Calculations on gaseous OMCTS⁺ (doublet, cation of: octamethylcyclotetrasiloxane) with ωB97X-D3(BJ) yield a lowest integrated Hirshfeld spin density on a single CH3 group of 0.00, a max. Hirshfeld spin population per CH3 group of 0.65, a lowest Hirshfeld spin population on a single Si atom of 0.00, a highest Hirshfeld-partitioned spin population at a single Si center of 0.13, a lowest Hirshfeld spin population on a single O atom of 0.00 and a highest Hirshfeld-partitioned spin population at a single O center of 0.06.